Calculated properties

Crystal  Space group  Case  Method  Remark  Result
Ra$_2$AsI  R-3m, rhombohedral  uniaxially strained by -3% along [11-20], zero transverse strain  GGA-PBEsol  -  strain energy E$_s$ 5.752 meV/atom; longitudinal stress in uniaxial tension (+) or compression (−) -1.433 GPa
MgAg$_2$SnSe$_4$  I-42m, tetragonal  (100) plane strained biaxially by +1%  rMS-RPBEl  -  strain energy E$_s$ 0.652 meV/atom; average in-plane normal stress (+ tensile, − compressive) 0.376 GPa
alpha-cristobalite GeO2  P41212  -0.5% biaxial strain in the (100) plane  MACE-MPA-0 (machine-learned potential)  -  strain energy E$_s$ 0.120 meV/atom; average in-plane normal stress (+ tensile, − compressive) -0.238 GPa
Al$_2$ZrO$_5$  Cmcm, orthorhombic  (001) plane strained biaxially by +1%  rigid-ion Morse (force field)  -  strain energy E$_s$ 2.367 meV/atom; average in-plane normal stress (+ tensile, − compressive) 3.344 GPa
ordered Ga$_{0.5}$Al$_{0.5}$N  R-3m, rhombohedral  uniaxially strained by +2.25% along [0001], zero transverse strain  MACE-MPA-0 (machine-learned potential)  -  strain energy E$_s$ 7.130 meV/atom; longitudinal stress in uniaxial tension (+) or compression (−) 11.15 GPa
SrLa$_2$Hg$_3$  P4/mmm, tetragonal  shear strain of +3% between the [100] and [001] directions  PET-MAD-S 1.6 (machine-learned potential)  -  strain energy E$_s$ 1.997 meV/atom; tangential stress 0.681 GPa
Nb3Pd2  I4/mmm  -1.5% biaxial strain in the (001) plane  PET-OMat-S (machine-learned potential)  -  strain energy E$_s$ 8.498 meV/atom; average in-plane normal stress (+ tensile, − compressive) -5.457 GPa
4H-SiC  P63mc  -3.6% biaxial strain in the (0001) plane  PET-OMat-S (machine-learned potential)  -  strain energy E$_s$ 53.21 meV/atom; average in-plane normal stress (+ tensile, − compressive) -24.05 GPa
CaPbHf2O6  Imm2  +2% biaxial strain in the (100) plane  r²SCAN  -  strain energy E$_s$ 10.88 meV/atom; average in-plane normal stress (+ tensile, − compressive) 6.301 GPa
CZSiS  Pc, monoclinic  (001) plane strained biaxially by +0.75%  r²SCAN  -  strain energy E$_s$ 1.005 meV/atom; average in-plane normal stress (+ tensile, − compressive) 1.192 GPa
ordered Mg$_{0.75}$Zn$_{0.25}$O  C2/m, monoclinic  (010) plane strained biaxially by -1.6%  r²SCAN  -  strain energy E$_s$ 6.292 meV/atom; average in-plane normal stress (+ tensile, − compressive) -6.643 GPa
Ca$_2$FeCo$_3$Si$_2$P$_2$  C2, monoclinic  (001) plane strained biaxially by -2.4%  PET-MAD-S 1.6 (machine-learned potential)  -  strain energy E$_s$ 14.56 meV/atom; average in-plane normal stress (+ tensile, − compressive) -7.189 GPa
ordered Si$_{0.5}$Sn$_{0.5}$  P-6m2, hexagonal  (0001) plane strained biaxially by -2%  WC  -  strain energy E$_s$ 10.47 meV/atom; average in-plane normal stress (+ tensile, − compressive) -3.180 GPa
ordered Sc$_{0.5}$In$_{0.25}$Al$_{0.25}$N  P2/m, monoclinic  under uniaxial strain of +1.2% in the [100] direction  GGA-PBEsol  -  strain energy E$_s$ 1.529 meV/atom; longitudinal stress in uniaxial tension (+) or compression (−) 3.786 GPa
RbScO2  P63/mmc  +2% uniaxial strain along [1-100]  r²SCAN  -  strain energy E$_s$ 3.569 meV/atom; longitudinal stress in uniaxial tension (+) or compression (−) 3.864 GPa
ordered Cd$_{0.75}$Zn$_{0.25}$Se  Amm2, orthorhombic  shear strain of +1.2% between the [010] and [100] directions  r²SCAN  -  strain energy E$_s$ 0.125 meV/atom; tangential stress 0.123 GPa
In$_5$GaAs$_3$PSb$_2$  P1, triclinic  under biaxial strain of +2.4% in the (010) plane, other dimensions fixed  GGA-PBEsol  -  strain energy E$_s$ 11.43 meV/atom; average in-plane normal stress (+ tensile, − compressive) 2.531 GPa
Al$_3$NAs$_2$  I-4m2, tetragonal  under uniaxial strain of +0.75% in the [110] direction  r²SCAN  -  strain energy E$_s$ 0.396 meV/atom; longitudinal stress in uniaxial tension (+) or compression (−) 0.970 GPa
silver zinc phosphate  I-4, tetragonal  (001) plane strained biaxially by -0.8%  r2SCAN+D3(BJ)  -  strain energy E$_s$ 0.272 meV/atom; average in-plane normal stress (+ tensile, − compressive) -0.380 GPa
3R-tungsten disulphide  R3m, rhombohedral  shear strain of +2.25% between the [11-20] and [0001] directions  MACE-MPA-0+D3(BJ) (machine-learned potential)  -  strain energy E$_s$ 0.259 meV/atom; tangential stress 0.239 GPa
MnIr$_2$  Cmmm, orthorhombic  under uniaxial strain of +1.2% in the [010] direction  SevenNet-l3i5 (machine-learned potential)  -  strain energy E$_s$ 1.516 meV/atom; longitudinal stress in uniaxial tension (+) or compression (−) 3.043 GPa
strontium scandate  Ama2, orthorhombic  (010) plane strained biaxially by +0.5%  r2SCAN+SOC  -  strain energy E$_s$ 0.261 meV/atom; average in-plane normal stress (+ tensile, − compressive) 0.493 GPa
V$_3$W$_5$  Im-3m, cubic  (110) plane strained biaxially by +1.5%  PET-OMat-S (machine-learned potential)  -  strain energy E$_s$ 6.780 meV/atom; average in-plane normal stress (+ tensile, − compressive) 4.698 GPa
Ba2Sr2InGa3Al4  I4mm  +1.5% shear strain between [110] and [001]  MACE-MPA-0 (machine-learned potential)  -  strain energy E$_s$ 0.401 meV/atom; tangential stress 0.303 GPa
HfO2  P42/nmc  -1.5% biaxial strain in the (110) plane  LDA+SOC  -  strain energy E$_s$ 8.241 meV/atom; average in-plane normal stress (+ tensile, − compressive) -8.120 GPa
Mg2SiO4  P-3m1  +3% biaxial strain in the (0001) plane, other dimensions held  rigid-ion Morse (force field)  -  strain energy E$_s$ 12.77 meV/atom; average in-plane normal stress (+ tensile, − compressive) 5.822 GPa
indium(II) selenide  C2/m, monoclinic  (100) plane strained biaxially by +0.75%  r2SCAN+rVV10  doubtful: it relaxed to a cell whose proportions differ from the given one's by over 8%  strain energy E$_s$ 0.529 meV/atom; average in-plane normal stress (+ tensile, − compressive) 0.419 GPa
Ti$_3$Ir$_2$Pt  P4/mmm, tetragonal  (001) plane strained biaxially by +1.2%  HISS+SOC  doubtful  strain energy E$_s$ 6.094 meV/atom
ordered BeSn$_{0.5}$Si$_{0.5}$As$_2$  I-4, tetragonal  (110) plane strained biaxially by +1.6%  GGA-PBEsol  -  strain energy E$_s$ 5.242 meV/atom; average in-plane normal stress (+ tensile, − compressive) 2.537 GPa
delta-Pd$_2$Al$_3$  -  (11-20) plane strained biaxially by +2%  PET-OMat-S (machine-learned potential)  -  strain energy E$_s$ 8.550 meV/atom; average in-plane normal stress (+ tensile, − compressive) 4.073 GPa
ordered CdSe$_{0.5}$Te$_{0.5}$  R3m, rhombohedral  under uniaxial strain of -1% in the [0001] direction  GGA-PBEsol  -  strain energy E$_s$ 0.539 meV/atom; longitudinal stress in uniaxial tension (+) or compression (−) -0.535 GPa
α-vanadia  Pmmn, orthorhombic  (001) plane strained biaxially by +0.5%  r²SCAN  -  strain energy E$_s$ 0.557 meV/atom; average in-plane normal stress (+ tensile, − compressive) 1.412 GPa